* Mg3S2Se (space group R3): DFT-r2SCAN heat of formation -1.59 eV/atom
* PbSrNF (space group R3m): SevenNet-0 (machine-learned potential) (remark: doubtful: it relaxed to a cell whose proportions differ from the given one's by over 8%) lowest zone-center optical phonon frequency (negative if imaginary) 53.54 cm^-1